Simulation summary

1. bare Cu(111), surface Cu atom (bonded to 9 Cu, and to F of the adsorbate; level with the adsorbate-free surface's top heavy atom; one of 5 alike) beside intact adsorbed SnF4, coverage 1.14 per nm²: r2SCAN ΔSCF on r2SCAN+rVV10 geometries (remark: its lab check passed, but had no case like this; partly dissociated, with a bond stretched by over 18%) Cu 2p3/2 core-level binding energy relative to EF (calibrated against one experimental peak) 932.40 eV, Cu 2p3/2 BE shift from the substrate signal -0.40 eV, Cu 2p3/2 CLS in the initial-state approximation, relative to the substrate peak -0.55 eV, final-state component of the Cu 2p3/2 CLS (referenced to the substrate line) 0.15 eV
2. bare Cu2O(111), surface Cu atom (bonded to 2 O; 1.1 Å below the adsorbate-free surface's top heavy atom; one of 2 alike) beside reacted AlMe3 (split into CH3Al (on O), CH3 (on O) and CH3CuO (with CuO from the slab, with no bond to the surface)), coverage 0.81 per nm²: HSE06 ΔSCF on r2SCAN+rVV10 geometries (remark: its lab check passed, but had no case like this; another termination may be more stable; the surface is metastable, as it has a lower form; includes a rearrangement of the slab; its calibration, in a metal, may not carry over; other products may be lower; less sure for a transition metal in a compound) Cu 2p3/2 core ionization energy (relative to the vacuum level of the surface with no adsorbate, calibrated using one experimental peak) 937.63 eV